Within BLYP, cubic LiMgPtSb (space group No. 216) is found to have a bulk modulus B_0 of 74 GPa. Within r²SCAN, Cr2Ni2AgAu3 (space group Fmmm) is found to have a bulk modulus B_0 of 145 GPa. rhombohedral Cu2TeBr6 (space group No. 148) was studied in r2SCAN+D3(BJ), where its bulk modulus B_0 equals 18 GPa. Ga4SbAs3 (space group P63mc) was studied in GGA-PBEsol, where its bulk modulus B_0 equals 63 GPa. Within GGA-PBEsol, monoclinic ordered Ta1.5Nb0.5Ru (space group No. 12) is found to have a bulk modulus B_0 of 247 GPa. Within HSE06, RhNi3Al4 (space group P4/mmm) is found to have a bulk modulus B_0 of 181 GPa. Within MACE-MPA-0 (machine-learned potential), NbTiN (space group P4/nmm) (on the lattice of NbCrN) is found to have a bulk modulus B_0 of 397 GPa. Li2HgSiS2Se2 (space group Fmm2) was studied in r²SCAN, where its bulk modulus B_0 equals 40 GPa. orthorhombic VRe (space group No. 74) was studied in GGA-PBEsol, where its bulk modulus B_0 equals 304 GPa. Within PET-MAD-S 1.6 (machine-learned potential), Ga4AlSb5 (space group Cm) is found to have a bulk modulus B_0 of 49 GPa. Within MACE-MPA-0+D3(BJ) (machine-learned potential), orthorhombic Ag2CdGeS2Se2 (space group No. 42) is found to have a bulk modulus B_0 of 55 GPa. Within EAM (force field), tetragonal Co4Pt3 (space group No. 139) (remark: doubtful: the cell is unstable against strain in DFT) is found to have a bulk modulus B_0 of 208 GPa. tetragonal Hf2Cu2GeSiAs2 (space group No. 115) was studied in GGA-PBEsol, where its bulk modulus B_0 equals 138 GPa. Within r2SCAN+D3(BJ), rhombohedral P2S2Se (space group No. 166) is found to have a bulk modulus B_0 of 46 GPa. Within PET-OMat-S (machine-learned potential), Cd2GeSiN4 (space group I-42m) is found to have a bulk modulus B_0 of 153 GPa. monoclinic C2H16Ga9N (space group No. 4) was studied in r2SCAN+D3(BJ), where its bulk modulus B_0 equals 8 GPa.